{"formula": "Y2BeO4", "sg": "Pnma", "xc": "phonons at Γ and the response to a field (r²SCAN)", "static dielectric constant ε_s (AMSET input)": 13.0, "effective polar optical phonon energy [meV]": 65}
{"formula": "Ti3Ge7O20", "sg": "Cmmm", "xc": "r2SCAN", "remark": "without LO-TO splitting", "highest optical phonon frequency at Γ [cm⁻¹]": 836}
{"formula": "Ba5Al9(0001)", "sg": "R-3m", "xc": "r2SCAN", "surface energy γ [J m-2]": 0.49}
{"formula": "Ba2LaPt", "sg": "P4/nmm", "xc": "r²SCAN+rVV10", "remark": "the magnetic order is undecided", "total magnetic moment per atom [μB/atom]": 0.03}